Calculated properties

Task: estimate the r2SCAN+rVV10 result for BrCl₇Zr₃ [P3m1].
Answer: electron density of states mass 7.3 m_e, effective density of conduction states at 300 K 4.9e+20 per cm³, distance to the next conduction band of its spin 0.05 eV, hole density of states mass 22 m_e, effective density of valence states at 300 K 2.6e+21 per cm³ and distance to the next valence band of its spin 0.04 eV

Q: What does r2SCAN give for Au₂Ba₈Pt₃ [C2/m]?
A: The elastic constant (C44) is 8.4 GPa, the elastic constant (C55) is 8.6 GPa, the elastic constant (C66) is 4.2 GPa, the elastic constant (C15) is 3.7 GPa, the elastic constant (C25) is -0.9 GPa and the elastic constant (C35) is -1.5 GPa.